derived from a search for surface states (r²SCAN) gives PbBi12O20 (I23) (remark: may differ on a face or cut of like energy) a bulk bandgap retention at the surface with a semilocal functional of 91 %. r2SCAN predicts that In9As8N (P1) has a D_calc of 5.69 g/cm³, an energy above the lowest-energy combination of other phases of 53 meV atom⁻¹, an E_coh per atom of 3.05 eV per atom and a density of states at the Fermi level of 0.00 per eV per atom. r2SCAN gives Pd8Ge2As (C2/m) a B0 of 161 GPa. HSE06 gives AgCuSe4 (P212121) a theoretical lowest direct bandgap of 0.85 eV and a theoretical Eg^SOC of 0.57 eV. r²SCAN+rVV10 gives the (001) surface plane of Hg3Tl2Te4 (C2/c) a valence band maximum below the vacuum level of 4.9 eV. r2SCAN predicts that VNiTe2 (Pmna) has a maximum on-site magnetic moment of 1.77 μB, a magnetic polarization J of 0.00 T, a magnitude of the spin polarization at the Fermi level of 0.00 % and an energy by which FM order is favored over the best competing order of -48 meV per magnetic atom. r2SCAN predicts that the (21-31) surface plane of PbAgEr (P-62m) has a surface formation energy of 1.0 J/m². r2SCAN gives InThO (P4/nmm) an E_f of -2.2 eV per atom.